- alpha-quartz SiO₂ (space group No. 154), silicon-site mercury (Hg_Si), charge +1, spin 3/2, about C1 symmetry, nucleus: Si with 4 O at 1.59 to 1.69 Å, 3.96 Å from the atom with the most spin: DD-PBE0 on HSE06 geometries (remark: a lower, rearranged state exists; the ground state is unsure) spin density integrated over the atom's Voronoi cell -0.012 electrons
- diamond cubic Si (space group Fd-3m), Au on Si's site next to interstitial Cr, charge 0, spin 3/2, about C3v symmetry, nucleus: Si with 3 Si at 2.35 to 2.36 Å, 1 Au at 2.50 Å and 1 Cr at 2.69 Å, 2.69 Å from the atom with the most spin, mean of 3 alike: DD-PBE0 on HSE06 geometries (remark: may be spin-contaminated; sensitive to the k-mesh) spin density integrated over the atom's Voronoi cell -0.101 electrons
- monoclinic HfO₂, calcium–niobium complex (Ca_Hf–Nb_Hf), charge 0, spin 1/2, about C1 symmetry, nucleus: Hf with 7 O at 2.04 to 2.25 Å, 3.79 Å from the atom with the most spin: r2SCAN on HSE06 geometries (remark: this charge is never the stable one) spin density integrated over the atom's Voronoi cell -0.001 electrons
- zinc blende GaAs (space group No. 216), oxygen–sulfur complex (O_As–S_As), charge +1, spin 1/2, about Cs symmetry, nucleus: As with 4 Ga at 2.45 to 2.46 Å, 6.23 Å from the atom with the most spin, mean of 2 alike: DD-PBE0 on HSE06 geometries (remark: this charge is never the stable one) spin density integrated over the atom's Voronoi cell 0.019 electrons
- 4H-SiC (space group P63mc), C on Si's site next to vanadium (V, which isn't a vacancy) on Si's site, 4H polytype, charge -1, spin 1, on the quasi-cubic site of Si and the quasi-cubic site of Si, about C1 symmetry, nucleus: Si with 4 C at 1.85 to 1.91 Å, 3.06 Å from the atom with the most spin: r2SCAN on HSE06 geometries spin density integrated over the atom's Voronoi cell 0.010 electrons
- beta-Si3N4 (space group P63/m), C on Si's site next to Hf on Si's site, charge -1, spin 1/2, about Cs symmetry, nucleus: Si with 4 N at 1.69 to 1.73 Å, 2.68 Å from the atom with the most spin: HSE06 hybrid DFT spin density integrated over the atom's Voronoi cell 0.026 electrons, s-orbital spin population in the atom's PAW sphere 0.010 electrons, local p-channel spin population (PAW-sphere projection) 0.016 electrons, d contribution to the site's PAW-sphere spin magnetisation 0.001 electrons
- zircon-type HfSiO₄, fluorine–nitrogen complex (F_O–N_O), charge +1, spin 1/2, about Cs symmetry, nucleus: O with 1 Si at 1.63 Å and 2 Hf at 2.11 to 2.29 Å, 2.76 Å from the atom with the most spin, mean of 2 alike: r2SCAN on HSE06 geometries spin density integrated over the atom's Voronoi cell 0.029 electrons
- zinc blende GaP, vacancy–hydrogen complex (Va_Ga–Hᵢ), charge 0, spin 1, about C3v symmetry, nucleus: P with 3 Ga at 2.34 to 2.36 Å, with the most spin, mean of 3 alike: r2SCAN on HSE06 geometries spin density integrated over the atom's Voronoi cell 0.405 electrons
- wurtzite AlN, hafnium–oxygen complex (Hf_Al–O_N), charge -1, spin 1/2, about Cs symmetry, nucleus: Hf with 1 O at 2.08 Å and 4 N at 2.09 to 2.84 Å, part of the defect and with the most spin: HSE06 hybrid DFT spin density integrated over the atom's Voronoi cell 0.409 electrons, s-orbital spin population in the atom's PAW sphere 0.002 electrons, local p-channel spin population (PAW-sphere projection) 0.007 electrons, d contribution to the site's PAW-sphere spin magnetisation 0.289 electrons
- C (space group Fd-3m), Ag on C's site, charge -2, spin 1/2, about Cs symmetry, nucleus: Ag with 12 C at 1.90 to 2.59 Å, part of the defect, 1.91 Å from the atom with the most spin: DD-PBE0 on HSE06 geometries spin density integrated over the atom's Voronoi cell 0.225 electrons
- monoclinic ZrO2 (space group P21/c), Nb on Zr's site next to a vacancy of O, charge -2, spin 1/2, on the O site with 4 Zr at a mean 2.21 Å, about C1 symmetry, nucleus: Nb with 6 O at 2.07 to 2.36 Å, part of the defect and with the most spin: PBEsol on HSE06 geometries spin density integrated over the atom's Voronoi cell 0.629 electrons
- rutile TiO₂ (space group No. 136), titanium-site osmium (Os_Ti), charge +1, spin 3/2, about D2h symmetry, nucleus: Ti with 6 O at 1.89 to 2.01 Å, 3.02 Å from the atom with the most spin, mean of 2 alike: DD-PBE0 on HSE06 geometries spin density integrated over the atom's Voronoi cell 0.010 electrons
- rutile SnO₂, fluorine–zinc complex (F_O–Zn_Sn), charge 0, spin 1/2, about Cs symmetry, nucleus: Sn with 6 O at 1.99 to 2.16 Å, 2.16 Å from the atom with the most spin: r2SCAN on HSE06 geometries spin density integrated over the atom's Voronoi cell -0.007 electrons
- hexagonal GaN, aluminum–iron complex (Al_Ga–Fe_Ga), charge 0, spin 5/2, about C1 symmetry, nucleus: Ga with 4 N at 1.94 to 1.95 Å, 3.2 Å from the atom with the most spin, mean of 2 alike: HSE06 hybrid DFT spin density integrated over the atom's Voronoi cell 0.009 electrons, s-orbital spin population in the atom's PAW sphere 0.002 electrons, local p-channel spin population (PAW-sphere projection) 0.004 electrons, d contribution to the site's PAW-sphere spin magnetisation 0.004 electrons
- cubic Y₂O₃, silicon–vacancy complex (Si_Y–Va_Y), charge -1, spin 1/2, on the Y site with 6 O at a mean 2.28 Å and the Y site with 6 O at a mean 2.28 Å, about C1 symmetry, nucleus: Y with 6 O at 2.20 to 2.55 Å, 2.21 Å from the atom with the most spin: PBEsol on HSE06 geometries (remark: this charge is never the stable one) spin density integrated over the atom's Voronoi cell -0.008 electrons
- beta-Ga2O3 (space group C2/m), Al on Ga's site next to Ti on Ga's site, charge 0, spin 1/2, on the Ga site with 6 O at a mean 2.00 Å and the Ga site with 6 O at a mean 2.00 Å, about C1 symmetry, nucleus: Ti with 6 O at 1.96 to 2.15 Å, part of the defect and with the most spin: PBEsol on HSE06 geometries spin density integrated over the atom's Voronoi cell 0.676 electrons